{"formula": "zircon (ZrSiO₄)", "case": "interstitial chlorine diffusion, path: the lowest for long-range travel along one line, charge +1", "xc": "GGA-PBEsol", "remark": "a rival form or path lies close; not checked against measurements", "minimum eigenvalue of ΔPij = Pij(saddle) − ⟨Pij(ground state)⟩, averaged over orientations, P being the elastic dipole tensor (positive for expansion) [eV]": -5.8, "middle principal value of the elastic dipole difference between the transition state and the orientational average of the ground state, positive for expansion [eV]": 0.0, "largest principal value of the saddle-point elastic dipole tensor relative to the orientationally averaged ground-state dipole tensor (positive for lattice expansion) [eV]": 17.1}
{"formula": "(101) surface of α-cristobalite SiO₂ with 4.9 Q³ silanols/nm²", "case": "band of the O-H stretch of hydrogen-bonded OH bonded to Hf and Si (one mode per cell) at the reacting site before the step O-HfCl3* + H2 → O-HfHCl2* + HCl (earlier: HfCl4 binds at O-H and loses Cl as HCl), 1.6 nm² per periodic cell", "xc": "r²SCAN+rVV10", "remark": "such values missed their lab check in r2SCAN+rVV10; rough for a hydrogen-bonded group", "0→1 transition wavenumber (Morse oscillator estimate) [cm^-1]": 3326}
{"formula": "Si–Si oxidation by ClO⁻(aq) in silicon modeled as the Si(SiH₃)(OH)₂-SiH₃ cluster", "case": "3 additional explicit water molecules, 1 M etchant, stepwise oxidation, alternative to the lowest pathway found", "xc": "DLPNO-CCSD(T)/CBS//B3LYP-D4 plus ωB97M-V/SMD solvation", "remark": "this method missed its lab check; only the oxidant's O transfer was searched, and its Cl transfer may be much faster", "Gibbs energy of activation at 25 °C taken as the largest increase from the reactants or any preceding minimum [kJ mol⁻¹]": 40.7}
{"formula": "h-boron nitride", "sg": "P6₃/mmc, No. 194", "case": "nearest-neighbor O_N–V_B pair, at the measured lattice, charge -1, spin 1/2, about C2v symmetry, nucleus: B with 3 N at 1.40 to 1.49 Å, 1.4 Å from the atom with the most spin, mean of 2 alike", "xc": "HSE", "remark": "in a test radical the isotropic part was over 25% off the all-electron value", "¹¹B Fermi contact term A_iso [MHz]": 9.22, "axial part b of the boron-11 hyperfine tensor (where A∥ = a + 2b) [MHz]": 5.24}
{"formula": "gaseous GaCpMe", "case": "name: (cyclopentadienyl)(methyl)gallium", "xc": "binary-encounter-Bethe (BEB) theory on G0W0 levels//ωB97X-D3(BJ)", "remark": "this method missed its lab check", "maximum total electron ionization cross section σ_max [Å²]": 19.3}
{"formula": "ordered Hf₀.₅Zr₀.₅O₂", "sg": "Pc, No. 7", "case": "nearest-neighbor Si_Hf–Oᵢ pair, polar orthorhombic phase, Hf and Zr in alternate (001) planes, charge +1, spin 1/2, about C1 symmetry, nucleus: O with 1 O at 1.31 Å and 1 Si at 1.83 Å, part of the defect and with the most spin", "xc": "r²SCAN on HSE06 geometries", "remark": "this charge is never the stable one", "¹⁷O quadrupolar coupling constant CQ [MHz]": 12.3, "net unpaired spin inside the atomic Voronoi polyhedron [electrons]": 0.516}
{"formula": "amorphous In-Zn mixed oxide with a molar In-to-Zn ratio of 1:2", "case": "O atom (bonded to 1 In and 3 Zn; 2.68 Å from the defect) at interstitial H (charge -1; as a hydroxyl; nearest metals Zn at 2.5 Å, Zn at 2.6 Å, Zn at 2.6 Å, In at 2.7 Å and In at 2.7 Å)", "xc": "HSE06 on r²SCAN geometries", "remark": "such values missed their lab check; a learned potential made the glass; it may ionize in a larger cell; metals trap two of the electrons, and in HSE06 such forms are almost never as stable as charge +1; includes a lasting rearrangement of the glass", "nuclear quadrupole coupling constant C_Q of ¹⁷O [MHz]": 2.41}
{"formula": "Ru", "sg": "No. 194", "case": "defect pair of titanium and off-center fluorine, each replacing one ruthenium atom,, supercell, N_sites = 96", "xc": "r²SCAN", "remark": "not checked against measurements; may include binding to the vacancy beside F; the interaction reaches far, so further shells and periodic images may matter; only an order of magnitude, with no vibrational entropy", "log10 of the equilibrium association constant K = [XY]/([X][Y]) in dilute solution at 100 °C (pair and free-solute concentrations per host atom)": 13.6, "log10 of the equilibrium association constant K = [XY]/([X][Y]) in dilute solution at 400 °C (pair and free-solute concentrations per host atom)": 7.8}
{"formula": "homogeneous gas-phase protolytic reaction between WCl₄I and HI producing WCl₃I₂ and HCl", "xc": "transition-state theory with Eckart tunneling on ωB97M-V//ωB97X-D3(BJ)", "remark": "this method missed its lab check on rates; strong spin-orbit coupling is left out", "log₁₀[k∞(100 °C)/(cm³ molec⁻¹ s⁻¹)]": -17.7, "log₁₀[k∞(200 °C)/(cm³ molec⁻¹ s⁻¹)]": -16.9, "log₁₀[k∞(300 °C)/(cm³ molec⁻¹ s⁻¹)]": -16.3, "log₁₀[k∞(400 °C)/(cm³ molec⁻¹ s⁻¹)]": -15.8}
{"formula": "aluminum vacancy with incorporated hydrogen near the interface between amorphous Al₂O₃ and the amorphous InGaZnO₄ beneath it", "case": "distance from interface 1 into the amorphous Al₂O₃: 1.8 Å", "xc": "r²SCAN", "remark": "one site in one model; this method missed its lab check", "O–H interatomic distance, q = -2 [Å]": 0.989, "ν̃_harm(O-H), charge state -2 [cm^-1]": 3265, "anharmonic O-H stretch vibration wavenumber, q = -2 [cm^-1]": 2940, "harmonic O–²H stretching frequency, charge state -2 [cm^-1]": 2377, "anharmonic O-D stretch wavenumber at charge state -2 [cm^-1]": 2208}
{"formula": "monoclinic HfO2(001) between TiN(111) electrodes", "case": "Ti atom (bonded to 3 N at 2.00 to 2.14 Å and 3 O at 2.03 to 2.17 Å; bonded to the added O; in the electrode's outer plane) at interstitial O (0.9 Å outside the electrode's outer plane) in a stack", "xc": "LAK ΔSCF on r²SCAN geometries", "remark": "atoms' shifts narrowly missed their lab check; one small model of the interface", "Ti 2p3/2 CEBE (zero at EF, scale calibrated to one measured line) [eV]": 454.88, "ΔEB(Ti 2p) relative to the electrode-interior average without the defect [eV]": -0.20}
{"formula": "LiF", "sg": "Fm-3m", "case": "in tension along [110], other stresses relaxed", "xc": "r²SCAN", "remark": "this method missed its lab check; in r2SCAN an instability sets in before the peak", "ideal tensile strength (first maximum of the true stress) [GPa]": 14.8, "σ_ideal/E": 0.099}
{"formula": "amorphous In-Ga-Zn-O (In:Ga:Zn = 10:1:1)", "case": "O atom (neighbours Ga at 1.98 Å (which has 4 O), In at 2.10 Å (5 O), Zn at 2.11 Å (4 O); 2.47 Å from the defect) at an O vacancy holding one H (charge +1; as H on metal; the missing O was bonded to 1 In, 1 Ga and 1 Zn; nearest metals Ga at 1.8 Å, Zn at 2.0 Å, In at 2.2 Å, In at 3.3 Å and In at 3.7 Å)", "xc": "HSE06 on r²SCAN geometries", "remark": "such values missed their lab check; a learned potential made the glass; the structure isn't a minimum in HSE06", "nuclear quadrupole coupling constant C_Q of ¹⁷O [MHz]": -4.20, "electric field gradient asymmetry parameter": 0.68}
{"formula": "amorphous In-Ga oxide (In:Ga = 1:2)", "case": "O atom (bonded to 2 In and 2 Ga; to 1 In and 2 Ga without the defect; 3.46 Å from the defect) at interstitial H (charge -1; as a hydroxyl; nearest metals Ga at 2.4 Å, Ga at 2.4 Å, Ga at 2.5 Å, In at 2.6 Å and Ga at 3.1 Å)", "xc": "HSE06 on r²SCAN geometries", "remark": "such values missed their lab check; a learned potential made the glass; metals trap two of the electrons, and in HSE06 such forms are almost never as stable as charge +1; includes a lasting rearrangement of the glass", "nuclear quadrupole coupling constant C_Q of ¹⁷O [MHz]": 3.22}
{"formula": "cubic yttrium oxide", "sg": "Ia3̄, No. 206", "case": "nearest-neighbor Hf_Y–N_O pair, defect charge 0, C1 point symmetry", "xc": "RPBE at r²SCAN's lattice", "d(N–Hf) at the defect [Å]": 2.044}
{"formula": "gas-phase dissociation S(NEt2)2 → S(NEt2) + NEt2", "xc": "r²SCAN-D4//ωB97X-D3(BJ)", "remark": "not checked against measurements", "ΔE_diss(0 K) [eV]": 1.67}
{"formula": "the gas-phase protolysis Ru(Me-amd)2(CO)2 + (CH3)3CNH2 → Ru((CH3)3CNH)(Me-amd)(CO)2 + HMe-amd", "case": "HMe-amd: N,N'-dimethylacetamidine, Me-amd: N,N'-dimethylacetamidinate", "xc": "r²SCAN-D4//ωB97X-D3(BJ) (ωB97X-V for some structures)", "remark": "the same calculation in ωB97M-V missed its lab check on transition metals' reaction enthalpies", "ΔH_rxn at 298 K [kJ mol⁻¹]": 93.9}
{"formula": "ferroelectric LiTaO3", "sg": "R3c", "case": "Pb on Ta's site", "xc": "r²SCAN with HSE06 band edges", "remark": "spin-orbit coupling matters here, and is left out; a charge may not be stable; the host's gap is unsure; the carriers probably lie mostly on the host's atoms; this method missed its lab check", "(1-/3+) defect level above the top of the valence band [eV]": 1.12, "(1-/3+) defect level below the bottom of the conduction band [eV]": 4.31}
{"formula": "a-In₂O₃", "case": "O atom (bonded to 3 In; 3.65 Å from the defect) at an O vacancy (charge +2; the missing O was bonded to 4 In; nearest metals In at 2.3 Å, In at 2.5 Å, In at 2.5 Å, In at 2.7 Å and In at 3.7 Å)", "xc": "LAK on r²SCAN geometries", "remark": "such values missed their lab check; a learned potential made the glass", "nuclear quadrupole coupling constant C_Q of ¹⁷O [MHz]": 4.48}
{"formula": "amorphous In-Ga-Zn oxide (In:Ga:Zn = 1:2:1)", "case": "O atom (neighbours Ga at 1.88 Å (which has 4 O), Zn at 1.98 Å (4 O), Zn at 2.04 Å (4 O), In at 2.48 Å (6 O)), defect-free, quenched sample 6, 1 eV broadening, energy scale calibrated to ZnO's measured peak", "xc": "r²SCAN with a full core hole", "remark": "not checked against measurements; a learned potential made the glass", "absorption cross-section at the only O K-edge peak [Mb]": 1.47}
{"formula": "cubic diamond (carbon)", "case": "nearest-neighbor Mg_C–O_C pair, charge +1, spin 3/2, about Cs symmetry, nucleus: O with 2 C at 1.42 Å and 1 Mg at 1.72 Å, part of the defect, 2.09 Å from the atom with the most spin", "xc": "HSE", "remark": "the ground state is unsure", "principal component of A(¹⁷O) with the smallest absolute value [MHz]": -50.7, "intermediate-magnitude principal value of the ¹⁷O hyperfine tensor [MHz]": -51.1, "¹⁷O principal hyperfine coupling constant (largest in magnitude) [MHz]": -66.4, "core-polarisation term of the isotropic ¹⁷O HFCC [MHz]": 3.37}
{"formula": "gaseous SnI2", "case": "name: tin diiodide", "xc": "binary-encounter-Bethe (BEB) theory on G0W0 levels//ωB97X-D3(BJ)", "remark": "not checked against measurements", "total ionisation cross section σ_ion for 70 eV electrons [Å²]": 15.6, "total ionisation cross section σ_ion for 100 eV electrons [Å²]": 14.0, "total ionisation cross section σ_ion for 200 eV electrons [Å²]": 9.85, "total ionisation cross section σ_ion for 500 eV electrons [Å²]": 5.28, "total ionisation cross section σ_ion for 1000 eV electrons [Å²]": 3.08}
{"formula": "BaZrO₃ in the perovskite structure with 1 H_i and 1 Zr-site In per 8 f.u.", "case": "0 K clamped monodomain response, lowest-energy atomic arrangement found, zero-stress geometry in Pm, axes apc ≤ bpc ≤ cpc", "xc": "r²SCAN+rVV10 with PBEsol's Born charges and ε∞", "remark": "this method missed its lab check", "average static dielectric constant": 40.4, "static dielectric tensor component εaa": 37.3, "static relative permittivity along the b axis": 46.0, "c-axis static κ": 37.8}
{"formula": "cubic scandium trialuminide", "sg": "Pm3̄m, No. 221", "case": "L1₂ structure, uniaxial deformation normal to (111) with the transverse lattice parameters held fixed", "xc": "GGA-PBEsol", "true stress at 18% elongation [GPa]": 15.8, "true stress at 21% elongation [GPa]": 15.9, "true stress at 24% elongation [GPa]": 15.8, "true stress at 27% elongation [GPa]": 15.7, "true stress at 30% elongation [GPa]": 15.6, "true stress at 33% elongation [GPa]": 15.4}
{"formula": "amorphous In-Ga-Zn-O (In:Ga:Zn = 2:3:1)", "case": "Zn atom (bonded to 5 O; 2.85 Å from the defect) at interstitial H (charge +1; as a hydroxyl; nearest metals Ga at 2.4 Å, Ga at 2.5 Å, Ga at 2.6 Å, In at 2.8 Å and Zn at 2.8 Å)", "xc": "r²SCAN", "remark": "not checked against measurements; a learned potential made the glass; without the cell's charged background, about 0.2 eV higher per unit of positive charge; with the core hole its sign may differ", "Zn 1s XPS binding energy shift (initial-state approximation) referenced to the mean of all Zn sites in the defect-free film [eV]": 0.09, "initial-state chemical shift of the Zn 1s XPS binding energy from the same atom's defect-free value [eV]": -0.06}
{"formula": "amorphous Ga-Zn mixed oxide with a molar Ga-to-Zn ratio of 5:1", "case": "H atom (of a hydroxyl; nearest O at 1.005 and 1.56 Å; its O has Ga at 1.91 Å (which has 4 O), Zn at 1.98 Å (4 O), Zn at 2.24 Å (5 O)) at an O vacancy holding two H (charge +2; as one H on metal and a hydroxyl; the missing O was bonded to 3 Ga; nearest metals Ga at 1.8 Å, Ga at 1.8 Å, Ga at 2.5 Å, Ga at 3.3 Å and Ga at 3.4 Å)", "xc": "r²SCAN", "remark": "such values missed their lab check, which had only other elements; a learned potential made the glass", "electric quadrupole coupling constant C_Q of the ²H nucleus [MHz]": 0.176, "electric field gradient asymmetry parameter": 0.03}
{"formula": "reactant complex of the gas-phase abstraction MoH2(EtCp)2 + O → MoH(EtCp)2 + OH", "case": "triplet state", "xc": "PBE0-D3(BJ)//ωB97X-D3(BJ)", "remark": "not checked against measurements", "ΔH_298 with respect to the isolated reactants [kJ mol⁻¹]": -128.8}
{"formula": "HfSi(210) surface reaction HfI₄* → HfI₃* + I* (Si-terminated slab, cell edges b < c < a)", "xc": "harmonic transition-state theory on optB88-vdW//rev-vdW-DF2", "remark": "the same calculation in rev-vdW-DF2 missed its lab check on barriers", "log10 of the forward rate constant in s⁻¹ at 200 °C": 10.2, "log10 of the forward rate constant in s⁻¹ at 300 °C": 10.6, "log10 of the forward rate constant in s⁻¹ at 400 °C": 10.8, "log10 of the reverse rate constant in s⁻¹ at 300 °C, per site at unit coverages": 10.7, "reactive sticking coefficient at 300 °C (log10)": 0.0}
{"formula": "germanium-I", "case": "Ag_Ge center, lowest-energy configuration for each charge state", "xc": "r²SCAN", "remark": "the spin is unsure", "Ω_rel at q = 0 [Å³]": 6.0, "strain derivative of the formation energy in charge state 0 under tensile biaxial strain in the (001) plane [meV/%]": -35, "dE_f/dε (uniaxial stress ∥ [110], tensile ε > 0, q = 0) [meV/%]": -17}
{"formula": "TiSi₂(131) surface step SiBrCl₃(ad) → SiBrCl₂(ad) + Cl(ad) (Strukturbericht C54, Si/Ti-terminated, cell edges a < b < c)", "xc": "rev-vdW-DF2", "remark": "this method missed its lab check", "Ea from the adsorbed reactant [eV]": 0.03, "transition-state energy referenced to the vapour-phase reactant [eV]": -0.90}
{"formula": "aqueous cleavage of the Ge-O bond of Ge(GeH3)2(OH)-OGeH3 (a cluster model of germanium's native oxide) by acid hydrolysis with H3O⁺", "case": "extra explicit waters: 3, etchant: 1 M, mechanism: associative", "xc": "ωB97M-V/C-PCM//B3LYP-D4", "remark": "this method missed its lab check", "Gibbs free energy of association of the separated reactants into the reactant complex at 25 °C [kJ mol⁻¹]": 27.3, "Gibbs energy of activation Δ‡G for TS1 measured from the isolated reactants (formation of the Ge-O bond, 25 °C) [kJ mol⁻¹]": 45.7, "ΔG(INT) vs. separated reactants (adduct, 25 °C) [kJ mol⁻¹]": 33.1, "free-energy change from the separated reactants to the second transition state (Ge–O bond scission accompanied by hydrogen transfer) at 25 °C [kJ mol⁻¹]": 33.2, "Gibbs free energy of the product complex relative to the separated reactants at 25 °C [kJ mol⁻¹]": 37.8}
{"formula": "I atom on Si-terminated IrSi(011) with axes b < a < c and a CH₂CHCH₂ precoverage of 2.5 nm⁻²", "case": "slab cell with a surface area of 1.57 nm²", "xc": "rev-vdW-DF2", "d(I_ads–Ir_surf), shortest [Å]": 2.76, "d(I_ads–Si_surf), shortest [Å]": 3.12}